Q: What does transition-state theory on r²SCAN+rVV10 give for bis(ethylcyclopentadienyl)ruthenium adsorbed on a full inhibitor layer of butylphosphonic acid (bound by BuPO3H2 + OH* → PC4H10O3* + H2O; 0.7 per nm²) on methylated amorphous SiO2 (a model of SiOCH), with 2.8 Si-CH3 and 1.4 OH per nm² (1.45 nm² cell, gas at 10 Pa) (remark: not checked against measurements; one patch of a glass that a learned potential made; the slab may have a lower form; with estimated vibrations)?
A: The log10 of the equilibrium fractional coverage by the intact molecule at 250 °C, ignoring reactions is -6.5.